First-principles data

crystal & space group & case & theory & remark & resistivity ρ at 300 K [μΩ cm] & experimental value \\
\hline
Ti$_{4}$C$_{2}$GeAl & No. 187 & - & DFT-r2SCAN & - & 18.1 & - \\
Mg$_{3}$Zn$_{2}$ & No. 164 & - & DFT-r2SCAN & - & 8.7 & - \\
W$_{4}$GaGeC$_{2}$ & No. 187 & - & DFT-r2SCAN & - & 40.5 & - \\
ScAg2In & Fm-3m & - & DFT-r2SCAN & - & 19.8 & - \\
Au$_{6}$In & No. 123 & cell parameters taken from Au$_{6}$Ag & DFT-PBEsol & - & 9.9 & - \\
β1-Ni$_{3}$Si & - & - & DFT-PBEsol & doubtful & 35.1 & resistivity 93 μΩ cm (293 K) \\
TaAu$_{2}$Cu & No. 99 & - & DFT-PBEsol & - & 16.3 & - \\
RuCo$_{2}$NiSi$_{8}$ & No. 123 & +1% (001) biaxial strain & DFT-PBEsol & - & 39.6 & - \\
TiIrRhGa & No. 119 & - & DFT-PBEsol & - & 16.7 & - \\
AlB2-type HfB$_{2}$ & - & - & DFT-r2SCAN & - & 5.0 & resistivity 9 μΩ cm (hexagonal) \\
CuPdIn & No. 12 & cell parameters taken from PtPdIn & DFT-r2SCAN & - & 12.3 & - \\
Hf$_{3}$TaC$_{4}$ & No. 139 & - & DFT-r2SCAN & - & 15.1 & - \\
Mo2IrNi & I4/mmm & - & DFT-r2SCAN & - & 27.9 & - \\
Nb$_{3}$Ir$_{2}$NiZnAl$_{2}$ & No. 38 & - & DFT-r2SCAN & - & 119.8 & - \\
Sc$_{2}$CuGa$_{3}$ & No. 156 & - & DFT-r2SCAN & - & 21.5 & - \\
WRhNi4 & F-43m & - & DFT-r2SCAN & - & 31.7 & - \\
Nb4W2Mo3 & P-3m1 & - & DFT-r2SCAN & - & 5.1 & - \\
ZrNb$_{2}$C$_{2}$ & No. 166 & - & DFT-r2SCAN & - & 18.0 & - \\
Ni$_{6}$Cu$_{2}$C & No. 225 & cell parameters taken from Ni$_{6}$Zn$_{2}$C & DFT-PBEsol & - & 7.8 & - \\
Ti$_{4}$CuAl$_{5}$ & No. 187 & - & DFT-PBEsol & - & 46.9 & - \\
CrB-type ScSi & No. 63 & - & DFT-r2SCAN & - & 17.9 & resistivity 30 μΩ cm (293 K) \\
LaNiGa & No. 12 & - & DFT-PBEsol & - & 38.1 & - \\
NbTiZnIn & No. 99 & - & DFT-r2SCAN & - & 18.0 & - \\
MgLaPd$_{2}$Ge$_{2}$ & No. 164 & - & DFT-r2SCAN & - & 51.2 & - \\
CoCuIn$_{3}$ & No. 156 & - & DFT-r2SCAN & - & 10.6 & - \\
ZrAg$_{5}$ & No. 189 & - & DFT-PBEsol & - & 20.6 & - \\
Ta$_{3}$Ru & No. 225 & - & DFT-r2SCAN & - & 9.4 & - \\
Y$_{5}$Ga & No. 123 & - & DFT-r2SCAN & - & 113.6 & - \\
NbVN$_{2}$ & No. 44 & - & DFT-PBEsol & doubtful & 27.7 & - \\
Y$_{2}$NS & No. 160 & - & DFT-PBEsol & - & 37.2 & - \\
SrAg$_{4}$ & No. 139 & - & DFT-PBEsol & - & 12.1 & - \\
ZrTiPd & No. 123 & - & DFT-r2SCAN & - & 34.8 & - \\